First-principles data

PBEsol predicts that orthorhombic AuRbSe (Cmcm) (biaxially strained by +2% in the (001) plane) has an ε_s of 8.6.
PBEsol gives MgZnSSe (Pm) (+1.6% biaxial strain in the (001) plane, other dimensions held) an ε_s of 8.7.
PBEsol predicts that trigonal ZnCdSr2O2Te2 (P3m1) has an ε_s of 12.2.
PBEsol gives trigonal SnInO3 (P-31m) (remark: doubtful) an ε_s of 12.2.
PBEsol gives tetragonal CdNa2SiS4 (I-42m) an ε_s of 7.1.
PBEsol predicts that K2S3 (Cmc21) (+0.8% uniaxial strain along [100]) has an ε_s of 7.7.
PBEsol predicts that cubic ordered Sc0.75In0.25N (Pm-3m) (remark: doubtful) has an ε_s of 67.4.
PBEsol predicts that cubic Na3SbSe4 (I-43m) (at 3 GPa) (remark: doubtful) has an ε_s of 12.5.
PBEsol gives tetragonal Ca4AsSe2Cl (I4/mmm) (remark: doubtful) an ε_s of 13.2.
PBEsol predicts that anatase TiO2 (I41/amd) has an ε_s of 48.6. In experiments on it, the static permittivity is 31 (anatase).
PBEsol predicts that triclinic CuSrBaAsO (P-1) (remark: doubtful) has an ε_s of 24.6.
r2SCAN+D3(BJ) gives In6MoO12 (R-3) an ε_s of 65.9.
PBEsol gives BeCd4Te5 (I-4) (remark: doubtful) an ε_s of 11.5.
PBEsol predicts that cubic RhRb3H6 (Fm-3m) has an ε_s of 8.2.
PBEsol predicts that triclinic BiPbAsSe5 (P-1) (remark: doubtful) has an ε_s of 48.7.
PBEsol predicts that monoclinic CsO2I (C2/c) has an ε_s of 15.4.
PBEsol gives monoclinic GeTi3O8 (P2/m) an ε_s of 127.0.
PBEsol predicts that rhombohedral SrBaSbBr (R3m) (remark: doubtful) has an ε_s of 15.5.
PBEsol gives rhombohedral AuRbF6 (R-3) an ε_s of 5.2.
PBEsol predicts that tetragonal SnTiS4 (I-4) (remark: doubtful) has an ε_s of 12.3.
r2SCAN gives triclinic NaC9H7O7 (P-1) (-0.5% uniaxial strain parallel to [001]) an ε_s of 4.3.
r2SCAN gives trigonal Li2SiF6 (P321) (cell parameters taken from Li2GeF6) an ε_s of 8.0.
PBEsol gives tetragonal B4P3Bi (I-42m) (remark: doubtful) an ε_s of 12.2.
PBEsol gives orthorhombic Cd3Zn2SSe4 (Imm2) (remark: doubtful) an ε_s of 10.9.
PBEsol gives tetragonal GaBN2 (P-4m2) an ε_s of 10.7.
PBEsol predicts that orthorhombic TlNa2Br3 (Immm) has an ε_s of 12.0.
AM05 predicts that Ba2TlSbO6 (R-3) (remark: doubtful) has an ε_s of 25.4.
PBEsol predicts that monoclinic C4H10Cl2N6O4Zn (P21/c) (pressure: 8 GPa) has an ε_s of 6.0.
PBEsol gives rhombohedral Pb2ScNaO6 (R3) (remark: doubtful) an ε_s of 16.0.
PBEsol gives rhombohedral CdGeO3 (R-3c) (pressure: 5 GPa) an ε_s of 33.6.
PBEsol gives orthorhombic NbAlO4 (P21212) (biaxially strained by +1% in the (100) plane) an ε_s of 50.2. Measurements on unstrained NbAlO4 (C2/m) find a static permittivity of 12 (ceramic, at microwave frequency).
PBEsol predicts that cubic Cs2GeF6 (Fm-3m) has an ε_s of 5.7.